Calculated properties

Q: What does HSE06 on r²SCAN geometries give for an O atom (bonded to 1 In and 2 Ga; 3.51 Å from the defect) at an O vacancy (charge 0; the missing O was bonded to 2 In and 2 Zn; nearest metals In at 1.4 Å, Zn at 1.8 Å, In at 2.4 Å, Zn at 2.8 Å and In at 3.8 Å) in amorphous InGaZnO4 (remark: such values missed their lab check; a learned potential made the glass)?
A: The ¹⁷O QCC (C_Q) is 5.63 MHz.

Q: What does r²SCAN ΔSCF on r²SCAN+rVV10 geometries give for a C atom (bonded to 3 H and N; one of 4 alike) of intact adsorbed SiH2(NMe2)2 on amorphous Al2O3 bearing 7.2 OH groups per square nanometer (surface coverage 0.90 nm⁻²) (remark: its lab check passed, but had no case like this; one small patch, and a learned potential made the glass; the surface is metastable, as it has a lower form)?
A: The C 1s XPS binding energy referred to the vacuum level of the surface before adsorption and calibrated to a single measured peak is 291.11 eV.

Task: estimate the r2SCAN meta-GGA result for an In atom (bonded to 6 O; 3.14 Å from the defect) at an O vacancy holding two H (charge +2; as one H on metal and a hydroxyl; the missing O was bonded to 1 Ga and 3 Zn; nearest metals Ga at 1.7 Å, Zn at 2.1 Å, Zn at 2.2 Å, Zn at 2.7 Å and Ga at 3.0 Å) in a-InGaZnO (In:Ga:Zn = 1:3:2) (remark: such values missed their lab check, which had only other elements; a learned potential made the glass; includes a lasting rearrangement of the glass).
Answer: C_Q (e²qQ/h) of ¹¹⁵In 180 MHz and electric field gradient asymmetry parameter 0.31

Q: What does transition-state theory on r²SCAN+rVV10 (no better than guessing on published processes) give for the initial uptake of MoCl5 after the inhibitor butanethiol (100 Pa; a full layer wherever it stays) on bare TiN(100) versus amorphous SiO2 with 4.1 OH per nm² (precursor gas at 10 Pa) (remark: this method missed its lab check on sticking probabilities; first steps on ideal surfaces, not a film's selectivity; one patch of a glass that a learned potential made; the limits are for a further step that takes 1 s or no time; the slab has a lower form; this approach missed its lab check on selectivity; uptake on SiO2 may be too low; uptake on TiN(100) is rough)?
A: The lower limit of log10 of the uptake rate on TiN(100) over that on SiO2 at 250 °C is -19.4, the lower limit of log10 of the uptake rate on TiN(100) over that on SiO2 at 400 °C is -16.2, the lower limit of log10 of the uptake rate on TiN(100) over that on SiO2 at 550 °C is -15.4, the upper estimate of the log10 relative uptake rate, TiN (100) versus SiO2, at 250 °C is -15.1, the upper estimate of the log10 relative uptake rate, TiN (100) versus SiO2, at 400 °C is -12.0 and the upper estimate of the log10 relative uptake rate, TiN (100) versus SiO2, at 550 °C is -10.0.

Q: What does transition-state theory on rev-vdW-DF2//r²SCAN+rVV10 give for bis(ethylcyclopentadienyl)ruthenium adsorbed on a full inhibitor layer of butanal (bound by butanal → C4H7O* + ½ H2; 5.6 per nm²) on clean TiN(100) (lateral cell area: 1.78 nm²) (remark: not checked against measurements; with estimated vibrations)?
A: The activation energy for molecular desorption from the Arrhenius equation at 250 °C is 0.56 eV, the base-10 logarithm of the rate constant for desorption of the intact molecule in s⁻¹ at 150 °C is 11.5 and the base-10 logarithm of the rate constant for desorption of the intact molecule in s⁻¹ at 250 °C is 12.8.

Task: estimate the r²SCAN+rVV10 result for the reaction [C6H4N3]* + Ru(EtCp)2 → EtCp* + [C6H4N3]Ru(EtCp) (Ru(EtCp)2 = bis(ethylcyclopentadienyl)ruthenium) at a full inhibitor layer of benzotriazole (bound by benzotriazole + OH* → C6H4N3* + H2O; 2.1 per nm²), less one molecule per cell, on amorphous SiO2 surface bearing 4.1 OH groups per nm² (lateral cell area: 1.45 nm²) (remark: not checked against measurements; one patch of a glass that a learned potential made; the reference layer relaxed to a lower form; the slab has a lower form).
Answer: final-state energy with products adsorbed, relative to reactants at infinite separation 1.74 eV

Task: estimate the r²SCAN ΔSCF on r²SCAN+rVV10 geometries result for an S atom (in OS; bonded to O, and to 3 Rh of the surface) of reacted SOCl2 (split into OS (on Rh) and 2 × Cl (on Rh)) on adsorbate-free Rh (111) facet (surface coverage 1.01 nm⁻²) (remark: not checked against measurements; other products may be lower).
Answer: S 2p3/2 core-electron binding energy shift (ΔCEBE) relative to S attached to O and 2 Cl in an isolated SOCl2 molecule, after adding the adsorbate-free slab's work function -5.33 eV, initial-state part of the S 2p3/2 shift (relative to S bonded to O and 2 Cl in gaseous SOCl2, after adding the adsorbate-free surface's work function) -1.61 eV and final-state (screening) part of the S 2p3/2 shift (relative to S bonded to O and 2 Cl in gaseous SOCl2, after adding the adsorbate-free surface's work function) -3.72 eV

Q: What does HSE06 on r²SCAN+rVV10 geometries give for zinc blende AlN co-doped with 4.17% Mg and 2.08% Ta on the cation sites (0 GPa, Al45Mg2TaN48 quasirandom supercell, single configuration) (remark: not checked against measurements)?
A: The energy relative to the wurtzite-type (B4) structure is 67.0 meV per formula unit.

Task: estimate the r²SCAN with a full core hole result for an O atom (of a hydroxyl; neighbours Ga at 2.12 Å (which has 5 O), In at 2.23 Å (5 O), In at 2.25 Å (5 O); H at 0.989 Å; 0.99 Å from the defect) at interstitial H (charge +1; as a hydroxyl; nearest metals In at 2.4 Å, Ga at 2.6 Å, In at 2.7 Å, In at 2.9 Å and Ga at 3.2 Å) in non-crystalline In-Ga oxide of metal composition In:Ga = 3:1 (remark: such values missed their lab check; a learned potential made the glass).
Answer: O K-edge onset energy relative to that of the same atom in the defect-free cell 1.99 eV and O K-edge XANES centroid shift (same atom, with defect minus without) 0.80 eV

Q: What does ωB97M-V//ωB97X-D3(BJ) give for the gas-phase dissociation nPrCHO → CH2CH2CHO + CH3 (parent molecule: butanal) (remark: not checked against measurements)?
A: The bond cleavage energy at 0 K is 3.78 eV.

Q: What does ωB97M-V//r²SCAN+rVV10 give for AlMe2Cl adsorbed on hydroxylated bixbyite In2O3(111), with 3.4 bridging OH per nm² (adsorbed as the whole molecule, 0.56 per square nanometre) (remark: not checked against measurements; at best metastable, as a reacted form is lower in r2SCAN+rVV10)?
A: The adsorption energy referenced to half a gas-phase [AlMe2Cl]2 molecule is -2.07 eV.

Task: estimate the PBEsol + SOC + Landauer transport result for the bcc Mo(110) / D022 Al3Hf(112) junction (listed bottom to top, 12:3 surface-cell match, strain ≤ 0.8%, close-packed rows parallel) (remark: the same calculation in r2SCAN missed its lab check on sharp joins of pure metals; an idealized interface).
Answer: area-specific resistance 1.81 fΩ m², ⟨R⟩ for electrons impinging from the bottom Mo lead 73.8 %, R̄ for electrons incident from the upper Al3Hf 36.5 % and ballistic Landauer conductance per unit area 0.3043 ×10¹⁵ S/m²

Task: estimate the HSE06 hybrid DFT result for a Rh interstitial defect (Rh_i) in monoclinic HfO2 (P21/c) (N↑ − N↓ equivalent to 1 μB at q = +2 and 0 μB at q = +1) (remark: the host also self-traps holes; such values missed their lab check).
Answer: FWHM at 0 K of the luminescence from hole capture by a centre of charge +1 0.48 eV

Task: estimate the rev-vdW-DF2 result for the loss of one H atom from adsorbed SiH2N(CH3)2 to the Co/Si-terminated CoSi(100) surface, leaving SiHN(CH3)2* and H* (remark: this method missed its lab check).
Answer: activation energy from the adsorbed reactant 0.41 eV

Task: estimate the rev-vdW-DF2 on r²SCAN+rVV10 geometries result for the reaction B-N + HF → B-F + H-N of one molecule with one B-N bond in amorphous BN with sp² bonding (one bond selected for low ETS, r = 1.48 Å, CN(attacked B) = 3 N, CN(leaving N) = 3 B, θ(B–N–B) = 102° and 143° relative to the bond) (remark: barely checked against measurements; the glass is a bond-switching model; probably about 0.2 eV too low, to judge by coupled cluster on molecules; the highest of 2 saddles; the H passes by way of another atom).
Answer: transition state energy ETS (referenced to the free gas and pristine glass) -0.46 eV and energy barrier relative to the most stable pre-reaction complex at the bond 0.05 eV

Q: What does harmonic transition-state theory on optB88-vdW//rev-vdW-DF2 give for the reaction Ti(CH3)Cl3* + AlH3* → Ti(CH3)Cl2* + AlH3Cl* on Al-terminated γ-TiAl(110) (remark: the same calculation in rev-vdW-DF2 missed its lab check on barriers)?
A: The log10 of the forward rate constant in s⁻¹ at 200 °C, per site at unit coverages is 1.9, the log10 of the forward rate constant in s⁻¹ at 300 °C, per site at unit coverages is 3.9 and the log10 of the forward rate constant in s⁻¹ at 400 °C, per site at unit coverages is 5.3.

Task: estimate the RPBE ΔSCF on r²SCAN+rVV10 geometries result for a Si atom (in C6H16NSi; bonded to 2 H and N, and to O of the surface) of reacted SiH3(NiPr2) (split into C6H16NSi (on O) and H (on Mo)) on 0.5 ML O(3-fold hollow)/Mo(110)-(2×1) (surface coverage 0.89 nm⁻²) (remark: not checked against measurements; other products may be lower).
Answer: Si 2p3/2 binding energy shift relative to Si bonded to 3 H and N in gas-phase SiH3(NiPr2), with the work function of the adsorbate-free surface added -0.18 eV

Task: estimate the r²SCAN + T-matrix and Boltzmann transport result for a Fe interstitial defect (Fe_i) in 4H-SiC (4H polytype, neutral charge state, 2 unpaired electrons, defect concentration 1 × 10²⁰ cm⁻³, directionally averaged) (remark: this method missed its lab check; leaves out scattering by the defect's spin or reorientation; rough, as an atom is too loosely held to be harmonic).
Answer: thermal conductivity (lattice part, 200 K) 235 W m⁻¹ K⁻¹, thermal conductivity (lattice part, 400 K) 111 W m⁻¹ K⁻¹ and thermal conductivity (lattice part, 600 K) 78.1 W m⁻¹ K⁻¹

Task: estimate the r2SCAN meta-GGA result for the polar Pca2₁ phase of ZrO2 with 6.25 cat.% Ti ((111) film, -1% biaxial strain, Zr30Ti2O64 SQS cell, single domain, axis 1 = long axis, axis 3 ∥ P (fluorite reference)) (remark: not checked against measurements).
Answer: stiffness matrix element C11 336 GPa, stiffness matrix element C22 378 GPa, stiffness matrix element C33 370 GPa, stiffness matrix element C23 118 GPa, stiffness matrix element C13 90 GPa and stiffness matrix element C12 125 GPa

Task: estimate the detailed balance with unit sticking on RPBE//rev-vdW-DF2 result for CHCCHO_ads on cobalt (0001) (remark: the same calculation in rev-vdW-DF2 missed its lab check on binding energies).
Answer: desorption rate constant at 200 °C, log10(k/s⁻¹) -1.6, desorption rate constant at 300 °C, log10(k/s⁻¹) 2.0 and desorption rate constant at 400 °C, log10(k/s⁻¹) 4.5

Q: What does ωB97M-V//ωB97X-D3(BJ) give for the gas-phase dissociative electron attachment e⁻ + Li(dmae) → Li⁻ + dmae (dmae: 2-dimethylaminoethoxo) (remark: not checked against measurements)?
A: The Eth (thermochemical, 0 K) is 3.79 eV.

Task: estimate the HISS result for V_O–H complex near the a-SiO2/a-InGaZnO4 interface (5.6 Å into the a-SiO2 from interface 1) (remark: one site in one model; the passivant doesn't stay bonded at the defect; its depth differs with its charge; not checked against measurements).
Answer: dissociation energy for release of a free H atom, defect charge q = +2 in both initial and final states 1.90 eV

Q: What does HSE06 on r²SCAN geometries give for a Zn atom (bonded to 4 O; 3.07 Å from the defect) at interstitial H (charge -1; as H on metal; nearest metals Zn at 1.6 Å, In at 1.9 Å, In at 2.9 Å, Zn at 3.1 Å and In at 3.5 Å) in amorphous In-Zn oxide (In:Zn = 5:1) (remark: such values missed their lab check; a learned potential made the glass; usually not the lowest form at this charge)?
A: The ⁶⁷Zn quadrupole coupling C_Q (eQV_zz/h) is 18.4 MHz.

Task: estimate the PBEsol on r²SCAN+rVV10 geometries result for TiO2 in the rutile structure with Sn occupying 3 of the Ti sites in 8 formula units (one SQS supercell, lattice relaxed at 0 GPa, space group Imm2, axes as in ideal rutile with a ≤ b) (remark: this method missed its lab check; functionals give different space groups).
Answer: electronic dielectric constant along a 5.89, high-frequency dielectric constant along b 5.89 and optical dielectric constant along the c axis 6.90

Task: estimate the optB88-vdW//r²SCAN+rVV10 result for the reaction Ru(CO)3(tmm·H)* + H2 → RuH(CO)3* + tmm·H2 on β-Si3N4(0001) with 6.0 OH and 6.0 NH per nm², carrying the product of O-H* + Ru(tmm)(CO)3 → O-Ru(CO)3(tmm·H)* (lateral cell area: 1.50 nm²) (remark: not checked against measurements; the slab has a lower form).
Answer: reaction barrier from the adsorbed state 1.30 eV, ΔE‡ relative to the separated reactants 1.19 eV, final-state energy with products adsorbed, relative to reactants at infinite separation -0.68 eV, overall reaction energy, separated reactants to separated products 0.64 eV and by-product desorption energy 1.32 eV

Q: What does binary-encounter-Bethe (BEB) theory on Hartree-Fock orbitals with an ωB97M-V threshold give for gaseous FeCp(OH) (name: (cyclopentadienyl)(hydroxo)iron) (remark: not checked against measurements; its ionization threshold is unsure; Hartree-Fock's electronic state may differ from DFT's)?
A: The kiz (Maxwellian, Te = 2 eV) is 6.1e-16 m³/s, the kiz (Maxwellian, Te = 3 eV) is 3.9e-15 m³/s, the kiz (Maxwellian, Te = 5 eV) is 2.1e-14 m³/s and the kiz (Maxwellian, Te = 10 eV) is 1e-13 m³/s.

Task: estimate the r2SCAN meta-GGA result for orthorhombic OsYB4 (Pbam) (crystal structure from r2SCAN, cell edges c, a, b in order of increasing length).
Answer: specific Sharvin conductance, (001) plane 0.215 ×10¹⁵ S/m², specific Sharvin conductance, (100) plane 0.272 ×10¹⁵ S/m², specific Sharvin conductance, (010) plane 0.258 ×10¹⁵ S/m², specific Sharvin conductance, (110) plane 0.270 ×10¹⁵ S/m², specific Sharvin conductance, (101) plane 0.242 ×10¹⁵ S/m² and specific Sharvin conductance, (011) plane 0.225 ×10¹⁵ S/m²

Task: estimate the DFT-LDA result for wurtzite-type AlN with indium substituted on 12.5% and gadolinium on 12.5% of the cation sites (0 GPa, Al36In6Gd6N48 quasirandom supercell, single configuration) (remark: the same calculation in r2SCAN+rVV10 missed its lab check).
Answer: ε∞ (E ⊥ c) 5.35 and ε∞ parallel to c 5.54

Q: What does HSE06 on r²SCAN+rVV10 geometries give for zinc blende AlN co-doped with 33.3% Zn and 16.7% Ta on the cation sites (0 GPa, Al24Zn16Ta8N48 quasirandom supercell, single configuration) (remark: not checked against measurements)?
A: The VBM relative to wurtzite, aligned at the anions is -0.05 eV and the lowest unoccupied level relative to that of the wurtzite phase, aligned at the anions is -0.78 eV.

Q: What does transition-state theory on rev-vdW-DF2//r²SCAN+rVV10 give for the reaction Ru(EtCp)2 → C14H17Ru* + H* (by C-H scission; Ru(EtCp)2 = bis(ethylcyclopentadienyl)ruthenium) at a full inhibitor layer of 1,2,4-triazole (bound by triazole → C2H3N3*; 3.8 per nm²) on bare (0001) face of ruthenium (supercell area 1.57 nm², p_gas = 10 Pa) (remark: not checked against measurements; an unconfirmed saddle; assumes that the H is carried off; the inhibitors move aside, over an unknown barrier; with estimated vibrations)?
A: The log10 of the site-normalised net rate (s⁻¹) at 150 °C, parallel reactions not considered is -3.1, the log10 of the site-normalised net rate (s⁻¹) at 250 °C, parallel reactions not considered is -2.8 and the log10 of the site-normalised net rate (s⁻¹) at 350 °C, parallel reactions not considered is -2.6.

Task: estimate the PBEsol ΔSCF on HSE06 geometries result for an O atom (bonded to 2 Ga at 1.85 to 1.89 Å and 1 Zn at 2.07 Å; 1.0 Å into the amorphous InGa3Zn2O8 from the interface) in a stack of non-crystalline Al2O3 layer over a non-crystalline InGa3Zn2O8 underlayer (remark: atoms' shifts narrowly missed their lab check; one small model of the interface).
Answer: ΔEB(O 1s) referenced to the average line position inside the a-InGa3Zn2O8 layer -0.17 eV, O 1s binding energy shift without final-state screening, measured from the average line inside the amorphous InGa3Zn2O8 -0.29 eV and final-state screening component of the O 1s XPS shift from the mean line in the bulk-like region of the amorphous InGa3Zn2O8 0.12 eV

Q: What does ωB97X-D3(BJ) give for gaseous Ge(tBu)Cl3 (name: (tert-butyl)trichlorogermane)?
A: The zero-point energy correction is 3.459 eV.